## FeB-type YPt (010), d_slab = 4.5 Å
r2SCAN+rVV10 results
work function Φ: 3.54 eV